First-principles data

Formula; Symmetry; Case; measured; Functional; Remark; Result
sphalerite zinc telluride; -; -; longitudinal speed of sound 3.8 km/s (298 K), Debye temperature 223 K (zincblende, from elastic constants, low-temperature limit); RPBE; -; "speed of sound (longitudinal, polycrystalline) 3.822 km s⁻¹; transverse wave speed cT in a polycrystalline solid 2.086 km s⁻¹; θD from elastic constants 218.9 K"
TiO2; C2221; neutral Ti vacancy, 36-atom cell; undoped TiO2 (phase not stated): band gap 3.0 eV (bulk); HSEsol; doubtful; calculated largest energy gap near the Fermi level 1.833 eV
MoSi2-type FeAl2; I4/mmm; -; -; EAM (force field); -; cell volume per atom 14.9 Å³ per atom
(0001) alpha-quartz silica surface; -; 9.1 Å thick; SiO2 (quartz, P3121): mean surface energy 0.78 J/m² (powder); MACE-MPA-0 (machine-learned potential); -; specific surface energy 2.20 J/m2
(110) W6C5 surface; C2/m; 8.7 Å thick; -; r²SCAN; -; "⟨dNN⟩ 2.022 Å; distance between the top and bottom atomic planes of the slab 7.640 Å; minimum atomic pair distance r_min 1.954 Å"
SnSiGeO6; P1; -; -; rigid-ion Morse (force field); -; "transverse wave speed cT in a polycrystalline solid 1.912 km s⁻¹; θD from elastic constants 246.6 K"
(100) ordered AlP0.6As0.4 surface; Imm2; 5.9 Å thick; -; r²SCAN; -; conduction band minimum below the vacuum level 5.09 eV
Hf2Ti3N5; I4/mmm; -; -; RPBE+U; -; density of states N(E) averaged over approximately EF ± 0.4 eV 0.372 states/eV per atom